SiAs<sub>4</sub>Se<sub>8</sub> (F-43m, No. 216), free carriers (electrons)
functional: HSE06 + SOC
thermoelectric power at 300 K and a carrier density of 1e+18 cm⁻³: -418 uV/K
thermoelectric power at 300 K and a carrier density of 1e+19 cm⁻³: -227 uV/K
thermoelectric power at 300 K and a carrier density of 1e+20 cm⁻³: -78 uV/K
thermoelectric power at 300 K and a carrier density of 1e+21 cm⁻³: -19 uV/K

C<sub>4</sub>H<sub>6</sub>O<sub>6</sub>Zn (P2<sub>1</sub>/c, No. 14), free carriers (electrons)
functional: r²SCAN + SOC
thermoelectric power at 300 K and a carrier density of 1e+18 cm⁻³: -705 uV/K
thermoelectric power at 300 K and a carrier density of 1e+19 cm⁻³: -507 uV/K
thermoelectric power at 300 K and a carrier density of 1e+20 cm⁻³: -308 uV/K
thermoelectric power at 300 K and a carrier density of 1e+21 cm⁻³: -104 uV/K

Pd<sub>2</sub>As (Cmc2<sub>1</sub>, No. 36), free carriers (electrons)
functional: HSE06 + SOC
thermoelectric power at 300 K and a carrier density of 1e+18 cm⁻³: -6 uV/K
thermoelectric power at 300 K and a carrier density of 1e+19 cm⁻³: -6 uV/K
thermoelectric power at 300 K and a carrier density of 1e+20 cm⁻³: -5 uV/K
thermoelectric power at 300 K and a carrier density of 1e+21 cm⁻³: -2 uV/K

PtSe<sub>2</sub> (platinum diselenide) (R-3m, No. 166), free carriers (electrons)
functional: HSE06 + SOC
thermoelectric power at 300 K and a carrier density of 1e+18 cm⁻³: -550 uV/K
thermoelectric power at 300 K and a carrier density of 1e+19 cm⁻³: -355 uV/K
thermoelectric power at 300 K and a carrier density of 1e+20 cm⁻³: -179 uV/K
thermoelectric power at 300 K and a carrier density of 1e+21 cm⁻³: -62 uV/K

Rb<sub>2</sub>CrO<sub>4</sub> (rubidium chromate) (Pnma, No. 62), free carriers (electrons)
functional: HSE06 + SOC
remark: The electrons are so heavy that they may hop rather than move in bands, which the calculation assumes
thermoelectric power at 300 K and a carrier density of 1e+18 cm⁻³: -738 uV/K
thermoelectric power at 300 K and a carrier density of 1e+19 cm⁻³: -539 uV/K
thermoelectric power at 300 K and a carrier density of 1e+20 cm⁻³: -343 uV/K
thermoelectric power at 300 K and a carrier density of 1e+21 cm⁻³: -157 uV/K

BaCaGeO<sub>4</sub> (P2<sub>1</sub>/m, No. 11), free carriers (electrons)
functional: HSE06 + SOC
thermoelectric power at 300 K and a carrier density of 1e+18 cm⁻³: -391 uV/K
thermoelectric power at 300 K and a carrier density of 1e+19 cm⁻³: -201 uV/K
thermoelectric power at 300 K and a carrier density of 1e+20 cm⁻³: -63 uV/K

BaZnB<sub>2</sub>O<sub>5</sub> (C2, No. 5), free carriers (electrons)
functional: HSE06 + SOC
thermoelectric power at 300 K and a carrier density of 1e+18 cm⁻³: -408 uV/K
thermoelectric power at 300 K and a carrier density of 1e+19 cm⁻³: -217 uV/K
thermoelectric power at 300 K and a carrier density of 1e+20 cm⁻³: -71 uV/K

BaZrF<sub>6</sub> (barium hexafluorozirconate) (Cmme, No. 67), free carriers (electrons)
functional: r²SCAN + SOC
remark: The electrons are so heavy that they may hop rather than move in bands, which the calculation assumes
thermoelectric power at 300 K and a carrier density of 1e+18 cm⁻³: -765 uV/K
thermoelectric power at 300 K and a carrier density of 1e+19 cm⁻³: -567 uV/K
thermoelectric power at 300 K and a carrier density of 1e+20 cm⁻³: -368 uV/K
thermoelectric power at 300 K and a carrier density of 1e+21 cm⁻³: -170 uV/K

TaTc (Pm-3m, No. 221), p-type conduction
functional: r²SCAN + SOC
remark: The undoped crystal's own electrons and holes change the coefficient by 10 μV/K or more up to 10²¹ per cm³ at 300 K, up to 10²¹ at 600 K and up to 10²¹ at 900 K, and the second set's often at heavier doping and lower temperature too. Those values hang on the overlap, and on giving electrons and holes the same relaxation time. HSE06 gives these bands no gap
thermoelectric power at 300 K and a carrier density of 1e+18 cm⁻³: 3 uV/K
thermoelectric power at 300 K and a carrier density of 1e+19 cm⁻³: 3 uV/K
thermoelectric power at 300 K and a carrier density of 1e+20 cm⁻³: 3 uV/K
thermoelectric power at 300 K and a carrier density of 1e+21 cm⁻³: 3 uV/K

Sr<sub>2</sub>SnBiP (P2<sub>1</sub>/m, No. 11), free carriers (electrons)
functional: HSE06 + SOC
thermoelectric power at 300 K and a carrier density of 1e+18 cm⁻³: -302 uV/K
thermoelectric power at 300 K and a carrier density of 1e+19 cm⁻³: -128 uV/K
thermoelectric power at 300 K and a carrier density of 1e+20 cm⁻³: -34 uV/K

scheelite-type rubidium perrhenate, p-type conduction
functional: r²SCAN + SOC
remark: The holes are so heavy that they may hop rather than move in bands, which the calculation assumes
thermoelectric power at 300 K and a carrier density of 1e+18 cm⁻³: 820 uV/K
thermoelectric power at 300 K and a carrier density of 1e+19 cm⁻³: 622 uV/K
thermoelectric power at 300 K and a carrier density of 1e+20 cm⁻³: 424 uV/K
thermoelectric power at 300 K and a carrier density of 1e+21 cm⁻³: 229 uV/K

CaAl<sub>2</sub>Se<sub>4</sub> (Cccm, No. 66), p-type conduction
functional: HSE06 + SOC
thermoelectric power at 300 K and a carrier density of 1e+18 cm⁻³: 566 uV/K
thermoelectric power at 300 K and a carrier density of 1e+19 cm⁻³: 370 uV/K
thermoelectric power at 300 K and a carrier density of 1e+20 cm⁻³: 191 uV/K
thermoelectric power at 300 K and a carrier density of 1e+21 cm⁻³: 63 uV/K

Hg<sub>2</sub>CdTe<sub>3</sub> (Cc, No. 9), free carriers (electrons)
functional: r²SCAN + SOC
remark: The undoped crystal's own electrons and holes change the coefficient by 10 μV/K or more up to 10¹⁸ per cm³ at 300 K, up to 10¹⁸ at 600 K and up to 10¹⁹ at 900 K, and the second set's often at heavier doping and lower temperature too. Those values hang on the gap, and on giving electrons and holes the same relaxation time. r2SCAN can close a real gap. HSE06 gives these bands a gap of 0.18 eV
thermoelectric power at 300 K and a carrier density of 1e+18 cm⁻³: -81 uV/K
thermoelectric power at 300 K and a carrier density of 1e+19 cm⁻³: -41 uV/K

YMgIn (P-62m, No. 189), free carriers (electrons)
functional: r²SCAN + SOC
remark: The undoped crystal's own electrons and holes change the coefficient by 10 μV/K or more up to 10²¹ per cm³ at 300 K, up to 10²¹ at 600 K and up to 10²¹ at 900 K, and the second set's often at heavier doping and lower temperature too. Those values hang on the overlap, and on giving electrons and holes the same relaxation time. r2SCAN can close a real gap. HSE06 gives these bands no gap
thermoelectric power at 300 K and a carrier density of 1e+18 cm⁻³: -14 uV/K
thermoelectric power at 300 K and a carrier density of 1e+19 cm⁻³: -14 uV/K
thermoelectric power at 300 K and a carrier density of 1e+20 cm⁻³: -14 uV/K
thermoelectric power at 300 K and a carrier density of 1e+21 cm⁻³: -18 uV/K

ZnP<sub>4</sub> (zinc tetraphosphide) (P4<sub>1</sub>2<sub>1</sub>2, No. 92), p-type conduction
functional: r²SCAN + SOC
remark: The undoped crystal's own electrons and holes change the coefficient by 10 μV/K or more up to 10¹⁸ per cm³ at 900 K, and the second set's often at heavier doping and lower temperature too. Those values hang on the gap, and on giving electrons and holes the same relaxation time. r2SCAN usually makes a gap too narrow. HSE06 gives these bands a gap of 1.55 eV
thermoelectric power at 300 K and a carrier density of 1e+18 cm⁻³: 679 uV/K
thermoelectric power at 300 K and a carrier density of 1e+19 cm⁻³: 481 uV/K
thermoelectric power at 300 K and a carrier density of 1e+20 cm⁻³: 288 uV/K
thermoelectric power at 300 K and a carrier density of 1e+21 cm⁻³: 115 uV/K

CsOH (cesium hydroxide) (Pnma, No. 62), p-type conduction
functional: r²SCAN + SOC
thermoelectric power at 300 K and a carrier density of 1e+18 cm⁻³: 816 uV/K
thermoelectric power at 300 K and a carrier density of 1e+19 cm⁻³: 618 uV/K
thermoelectric power at 300 K and a carrier density of 1e+20 cm⁻³: 420 uV/K
thermoelectric power at 300 K and a carrier density of 1e+21 cm⁻³: 229 uV/K

BaTiO<sub>3</sub> (barium titanate) (C222<sub>1</sub>, No. 20), p-type conduction
functional: HSE06 + SOC
thermoelectric power at 300 K and a carrier density of 1e+18 cm⁻³: 596 uV/K
thermoelectric power at 300 K and a carrier density of 1e+19 cm⁻³: 399 uV/K
thermoelectric power at 300 K and a carrier density of 1e+20 cm⁻³: 213 uV/K
thermoelectric power at 300 K and a carrier density of 1e+21 cm⁻³: 106 uV/K

KZn2(BO3)Br2 (No. 155), holes
functional: r²SCAN + SOC
thermoelectric power at 300 K and a carrier density of 1e+18 cm⁻³: 676 uV/K
thermoelectric power at 300 K and a carrier density of 1e+19 cm⁻³: 478 uV/K
thermoelectric power at 300 K and a carrier density of 1e+20 cm⁻³: 280 uV/K
thermoelectric power at 300 K and a carrier density of 1e+21 cm⁻³: 94 uV/K

half-Heusler DyAuPb, free carriers (electrons)
functional: r²SCAN + SOC
remark: The undoped crystal's own electrons and holes change the coefficient by 10 μV/K or more up to 10²⁰ per cm³ at 300 K, up to 10²⁰ at 600 K and up to 10²⁰ at 900 K, and the second set's often at heavier doping and lower temperature too. Those values hang on the overlap, and on giving electrons and holes the same relaxation time. r2SCAN can close a real gap. In the DFT code and without spin-orbit coupling, HSE06 gives these bands no gap
thermoelectric power at 300 K and a carrier density of 1e+18 cm⁻³: -40 uV/K
thermoelectric power at 300 K and a carrier density of 1e+19 cm⁻³: -44 uV/K
thermoelectric power at 300 K and a carrier density of 1e+20 cm⁻³: -67 uV/K
thermoelectric power at 300 K and a carrier density of 1e+21 cm⁻³: -38 uV/K

Sr<sub>2</sub>Zn<sub>2</sub>O<sub>2</sub>TeS (P3m1, No. 156), p-type conduction
functional: r²SCAN + SOC
remark: The undoped crystal's own electrons and holes change the coefficient by 10 μV/K or more up to 10¹⁸ per cm³ at 900 K, and the second set's often at heavier doping and lower temperature too. Those values hang on the gap, and on giving electrons and holes the same relaxation time. r2SCAN usually makes a gap too narrow. HSE06 gives these bands a gap of 1.30 eV
thermoelectric power at 300 K and a carrier density of 1e+18 cm⁻³: 424 uV/K
thermoelectric power at 300 K and a carrier density of 1e+19 cm⁻³: 226 uV/K
thermoelectric power at 300 K and a carrier density of 1e+20 cm⁻³: 53 uV/K

KNaTiO<sub>3</sub> (C2/c, No. 15), p-type conduction
functional: HSE06 + SOC
thermoelectric power at 300 K and a carrier density of 1e+18 cm⁻³: 659 uV/K
thermoelectric power at 300 K and a carrier density of 1e+19 cm⁻³: 460 uV/K
thermoelectric power at 300 K and a carrier density of 1e+20 cm⁻³: 264 uV/K
thermoelectric power at 300 K and a carrier density of 1e+21 cm⁻³: 97 uV/K

LiH<sub>2</sub>PO<sub>2</sub> (lithium hypophosphite) (C2/m, No. 12), p-type conduction
functional: r²SCAN + SOC
remark: The holes are so heavy that they may hop rather than move in bands, which the calculation assumes
thermoelectric power at 300 K and a carrier density of 1e+18 cm⁻³: 723 uV/K
thermoelectric power at 300 K and a carrier density of 1e+19 cm⁻³: 525 uV/K
thermoelectric power at 300 K and a carrier density of 1e+20 cm⁻³: 328 uV/K
thermoelectric power at 300 K and a carrier density of 1e+21 cm⁻³: 147 uV/K

Mg<sub>4</sub>ZrN<sub>4</sub> (P-1, No. 2), p-type conduction
functional: HSE06 + SOC
thermoelectric power at 300 K and a carrier density of 1e+18 cm⁻³: 657 uV/K
thermoelectric power at 300 K and a carrier density of 1e+19 cm⁻³: 459 uV/K
thermoelectric power at 300 K and a carrier density of 1e+20 cm⁻³: 265 uV/K
thermoelectric power at 300 K and a carrier density of 1e+21 cm⁻³: 103 uV/K

AlVMoO<sub>7</sub> (Pnma, No. 62), p-type conduction
functional: r²SCAN + SOC
thermoelectric power at 300 K and a carrier density of 1e+18 cm⁻³: 688 uV/K
thermoelectric power at 300 K and a carrier density of 1e+19 cm⁻³: 490 uV/K
thermoelectric power at 300 K and a carrier density of 1e+20 cm⁻³: 293 uV/K
thermoelectric power at 300 K and a carrier density of 1e+21 cm⁻³: 108 uV/K